Computed values

Formula & System & Method & Remark & Result \\
\hline
clean Si(001)-(2×1) surface & band of the symmetric Si-H stretch of SiH3 bonded to Si (one mode per cell) at the reacting site after the step SiH4(g) → SiH3* + H* (at the two atoms of one dimer (bare Si and bare Si)), 2.4 nm² per periodic cell & r2SCAN+rVV10 & the product may have lower forms & mean length of the stretching bonds 1.486 Å; Cartesian force constant between the bond's two atoms (along the bond) 16.6 eV/Å² \\
amorphous SiO2 with 4.1 OH per nm² & band of the Hf-N stretch of N bonded to two C and Hf (mixed with the skeletal bend at N bonded to two C and Hf; the lower in wavenumber of 2 such; 2 modes per cell) at the reacting site before the step O-H* + O-Hf(NEtMe)3* → (O)2Hf(NEtMe)2* + HNEtMe (earlier: Hf(NEtMe)4 binds at O-H and loses NEtMe as HNEtMe), 1.5 nm² cell & r2SCAN+rVV10 & one small patch, and a learned potential made the glass & mean length of the stretching bonds 2.045 Å; Cartesian force constant between the bond's two atoms (along the bond) 17.2 eV/Å²; share of the named motion in the band 36 % \\